First-principles data

TiN on 1.8 nm HfO2 and 0.75 nm SiO2 was studied in LDA, where its transistor threshold voltage VTH equals -0.403 V, its number of channel carriers per unit area equals 17.4 10¹²/cm², its effective WF equals 3.80 eV and its work per unit area to separate the interface into two free surfaces equals 3.40 J/m2.